Calculated properties

With r2SCAN, we obtain for niobium nitride (Fm-3m, #225) (under uniaxial tension along [111], all other stress components relaxed) (remark: in r2SCAN the structure is unstable, or nearly so, even before it's strained) a Nb-N bond length (most elongated bond of this type) under a tensile strain of 27.5% of 2.326 Å, a Nb-N bond length (most elongated bond of this type) under a tensile strain of 30% of 2.344 Å, a Nb-N bond length (most elongated bond of this type) under a tensile strain of 32.5% of 2.363 Å, a Nb-N bond length (most elongated bond of this type) under a tensile strain of 35% of 2.384 Å, a Nb-N bond length (most elongated bond of this type) under a tensile strain of 37.5% of 2.406 Å and a Nb-N bond length (most elongated bond of this type) under a tensile strain of 40% of 2.428 Å.